DFT results

Within r2SCAN, one additional N atom incorporated in an amorphous Al$_{60}$Ti$_{40}$ matrix (in one cell, at the highest saddle of the easiest endless path, with nearby atoms Al 1.86, Al 1.92, Ti 1.97, Ti 2.00, Ti 2.49 Å away) (remark: a learned potential made the glass) is found to have an imaginary mode frequency of N, lowest of three, host atoms frozen of 165 cm-1, an intermediate of the three vibrational eigenfrequencies of the N atom in a static host of 559 cm-1 and a frequency of the highest of three localized N vibrations with the host held fixed of 633 cm-1.